Formula; Case; Theory; Remark; Result
clean (110) surface of tungsten; "reaction HfCpCl3 → Hf(C5H5)Cl2* + Cl* (HfCpCl3 = trichloro(cyclopentadienyl)hafnium) at a full inhibitor layer of acetic acid (bound by AcOH → C2H3O2* + ½ H2; 7.4 per nm²), less one molecule per cell,, 1.48 nm² supercell, gas pressure 10 Pa"; transition-state theory on r2SCAN+rVV10; "not checked against measurements; a product has no bond to the surface, and might desorb; its electronic state is in doubt; the inhibitors move aside, over an unknown barrier; the product can fall back, so it assumes a further step that takes 1 s; with estimated vibrations"; "log10 of the net turnover frequency in s⁻¹ at 150 °C, neglecting competing reactions -30.2; log10 of the net turnover frequency in s⁻¹ at 250 °C, neglecting competing reactions -27.3; log10 of the net turnover frequency in s⁻¹ at 350 °C, neglecting competing reactions -25.3"
OH-terminated amorphous SiO2 (4.1 OH nm⁻²); "reaction O-H* + Mo(NtBu)2(NMe2)2 → O-Mo(NtBu)2(NMe2)* + HNMe2 (Mo(NtBu)2(NMe2)2 = bis(tert-butylimido)bis(dimethylamido)molybdenum) at a full inhibitor layer of trimethoxy(propyl)silane (bound by Si(nPr)(OMe)3 + H* → SiC5H13O2* + CH4O; 2.8 per nm²), less one molecule per cell,, 1.45 nm² supercell, gas pressure 10 Pa"; transition-state theory on HSE06-D3(BJ)//r2SCAN+rVV10; "not checked against measurements; one patch of a glass that a learned potential made; the slab has a lower form; with estimated vibrations"; "log10 of the net turnover frequency in s⁻¹ at 150 °C, neglecting competing reactions -5.7; log10 of the net turnover frequency in s⁻¹ at 250 °C, neglecting competing reactions -5.8; log10 of the net turnover frequency in s⁻¹ at 350 °C, neglecting competing reactions -5.8"
OH-terminated amorphous Al2O3 (7.2 OH nm⁻²); "reaction [C6H5N]H* + AlMe2(OiPr) → [C6H5N]AlMe(OiPr)* + CH4 (AlMe2(OiPr) = isopropoxodimethylaluminium) at a full inhibitor layer of aniline (bound by aniline + OH* → C6H6N* + H2O; 4.5 per nm²), less one molecule per cell,, 1.11 nm² supercell, gas pressure 10 Pa"; transition-state theory on rev-vdW-DF2//r2SCAN+rVV10; "not checked against measurements; one patch of a glass that a learned potential made; the slab has a lower form; with estimated vibrations"; "log10 of the net turnover frequency in s⁻¹ at 150 °C, neglecting competing reactions -7.8; log10 of the net turnover frequency in s⁻¹ at 250 °C, neglecting competing reactions -7.5; log10 of the net turnover frequency in s⁻¹ at 350 °C, neglecting competing reactions -7.2"
clean (0001) surface of ruthenium; "reaction [C4H6O]H* + RuO4 → [C4H6O]ORuO2(OH)* at a full inhibitor layer of butanal (bound by butanal → C4H7O* + ½ H2; 3.8 per nm²), 1.57 nm² supercell, gas pressure 10 Pa"; transition-state theory on rev-vdW-DF2//r2SCAN+rVV10; "not checked against measurements; its electronic state is in doubt; the adsorbed precursor is ionized, so this holds only at about one per cell; with estimated vibrations"; "log10 of the net turnover frequency in s⁻¹ at 150 °C, neglecting competing reactions 3.4; log10 of the net turnover frequency in s⁻¹ at 250 °C, neglecting competing reactions 2.8; log10 of the net turnover frequency in s⁻¹ at 350 °C, neglecting competing reactions 2.0"
pristine TiN(100); "reaction MoO2Cl2 → MoO2Cl* + Cl* at a full inhibitor layer of ethanethiol (bound by EtSH → C2H5S* + ½ H2; 5.0 per nm²), less one molecule per cell,, 1.78 nm² supercell, gas pressure 10 Pa"; transition-state theory on optB88-vdW//r2SCAN+rVV10; "not checked against measurements; from a constrained structure, not a true saddle; its electronic state is in doubt; other bonds change too; the inhibitors move aside, over an unknown barrier; the product can fall back, so it assumes a further step that takes 1 s; with estimated vibrations"; "log10 of the net turnover frequency in s⁻¹ at 250 °C, neglecting competing reactions -0.2; log10 of the net turnover frequency in s⁻¹ at 400 °C, neglecting competing reactions 0.1; log10 of the net turnover frequency in s⁻¹ at 550 °C, neglecting competing reactions 0.3"
OH-terminated amorphous HfO2 (6.7 OH nm⁻²); "reaction [C11H19O2]* + HfCp(NMe2)3 → NMe2* + [C11H19O2]Hf(C5H5)(NMe2)2* (HfCp(NMe2)3 = (cyclopentadienyl)tris(dimethylamido)hafnium) at a full inhibitor layer of 2,2,6,6-tetramethyl-3,5-heptanedione (enol) (bound by Hthd + OH* → C11H19O2* + H2O; 1.7 per nm²), 1.19 nm² supercell, gas pressure 10 Pa"; transition-state theory on rev-vdW-DF2//r2SCAN+rVV10; "not checked against measurements; from a constrained structure, not a true saddle; one patch of a glass that a learned potential made; the final products' energy is unknown; with estimated vibrations"; "log10 of the net turnover frequency in s⁻¹ at 150 °C, neglecting competing reactions -56.8; log10 of the net turnover frequency in s⁻¹ at 250 °C, neglecting competing reactions -47.3; log10 of the net turnover frequency in s⁻¹ at 350 °C, neglecting competing reactions -40.9"
bare Mo(110); "reaction Mo(PhEt)2 → C16H19Mo* + H* (by C-H scission; Mo(PhEt)2 = bis(ethylbenzene)molybdenum) at a full inhibitor layer of 3-hexyne (bound by hexyne → C6H9* + ½ H2; 3.3 per nm²), 1.54 nm² cell, gas at 10 Pa"; transition-state theory on rev-vdW-DF2//r2SCAN+rVV10; "not checked against measurements; a structure isn't fully relaxed; assumes that the H is carried off; with estimated vibrations"; "log10 of the net turnover frequency in s⁻¹ at 150 °C, neglecting competing reactions -16.9; log10 of the net turnover frequency in s⁻¹ at 250 °C, neglecting competing reactions -14.1; log10 of the net turnover frequency in s⁻¹ at 350 °C, neglecting competing reactions -12.1"
H–Si(110) (every top-layer Si singly H-terminated); reaction Si2H6 → SiH2(SiH3)* + H* (opening one of the surface's Si-Si bonds), 1.25 nm² supercell, gas pressure 10 Pa; transition-state theory on ωB97M-V//r2SCAN+rVV10; "r2SCAN+rVV10 missed its lab check on sticking probabilities; the product can fall back, so it assumes a further step that takes 1 s; with estimated vibrations"; "log10 of the net turnover frequency in s⁻¹ at 150 °C, neglecting competing reactions -30.0; log10 of the net turnover frequency in s⁻¹ at 250 °C, neglecting competing reactions -24.0; log10 of the net turnover frequency in s⁻¹ at 350 °C, neglecting competing reactions -20.0; log10 of the net turnover frequency in s⁻¹ at 450 °C, neglecting competing reactions -17.4"
model native oxide of Cu: Cu2O(100), bridging OH coverage 5.6 per nm²; reaction Ru(acac)2(CO)2 → Ru(acac)(CO)2* + acac* (Ru(acac)2(CO)2 = bis(acetylacetonato)dicarbonylruthenium), 1.43 nm² supercell, gas pressure 10 Pa; transition-state theory on HSE06-D3(BJ)//r2SCAN+rVV10; "r2SCAN+rVV10 missed its lab check on sticking probabilities; a lower path may exist; the product can fall back, so it assumes a further step that takes 1 s; with estimated vibrations"; "log10 of the net turnover frequency in s⁻¹ at 150 °C, neglecting competing reactions -16.1; log10 of the net turnover frequency in s⁻¹ at 250 °C, neglecting competing reactions -16.2; log10 of the net turnover frequency in s⁻¹ at 350 °C, neglecting competing reactions -16.3; log10 of the net turnover frequency in s⁻¹ at 450 °C, neglecting competing reactions -16.3"
a-Si3N4 with 4.3 NH2/nm² and 4.3 NH/nm²; "reaction N-H* + HfCp(NMe2)3 → N-Hf(C5H5)(NMe2)2* + HNMe2 (HfCp(NMe2)3 = (cyclopentadienyl)tris(dimethylamido)hafnium) at a full inhibitor layer of 2,2,6,6-tetramethyl-3,5-heptanedione (enol) (bound by Hthd + NH2* → C11H19O2* + NH3; 1.7 per nm²), 1.16 nm² supercell, gas pressure 10 Pa"; transition-state theory on r2SCAN+rVV10; "not checked against measurements; from a constrained structure, not a true saddle; its edge-sharing tetrahedra may be unusually reactive; one patch of a glass that a learned potential made; the final products' energy is unknown; the slab has a lower form; with estimated vibrations"; "log10 of the net turnover frequency in s⁻¹ at 150 °C, neglecting competing reactions -81.9; log10 of the net turnover frequency in s⁻¹ at 250 °C, neglecting competing reactions -67.1; log10 of the net turnover frequency in s⁻¹ at 350 °C, neglecting competing reactions -57.0"
clean (0001) surface of cobalt; "reaction Hf(NMe2)4 → Hf(NMe2)3* + NMe2* (Hf(NMe2)4 = tetrakis(dimethylamido)hafnium) at a full inhibitor layer of (dimethylamino)trimethylsilane (bound by SiMe3(NMe2) → SiC5H14N* + ½ H2; 2.0 per nm²), 1.47 nm² supercell, gas pressure 10 Pa"; transition-state theory on rev-vdW-DF2//r2SCAN+rVV10; "not checked against measurements; a structure isn't fully relaxed; from a constrained structure, not a true saddle; the final products' energy is unknown; the inhibitors move aside, over an unknown barrier; with estimated vibrations"; "log10 of the net turnover frequency in s⁻¹ at 150 °C, neglecting competing reactions -25.5; log10 of the net turnover frequency in s⁻¹ at 250 °C, neglecting competing reactions -21.7; log10 of the net turnover frequency in s⁻¹ at 350 °C, neglecting competing reactions -19.0"
clean (111) surface of copper; "reaction HfCpCl3 → HfCl3* + C5H5* (HfCpCl3 = trichloro(cyclopentadienyl)hafnium) at a full inhibitor layer of butanethiol (bound by BuSH → C4H9S* + ½ H2; 6.1 per nm²), 1.48 nm² supercell, gas pressure 10 Pa"; transition-state theory on r2SCAN+rVV10; "not checked against measurements; a surface atom is drawn up, over an unknown barrier; from a constrained structure, not a true saddle; its electronic state is in doubt; the final products' energy is unknown; with estimated vibrations"; "log10 of the net turnover frequency in s⁻¹ at 150 °C, neglecting competing reactions -54.1; log10 of the net turnover frequency in s⁻¹ at 250 °C, neglecting competing reactions -44.0; log10 of the net turnover frequency in s⁻¹ at 350 °C, neglecting competing reactions -37.2"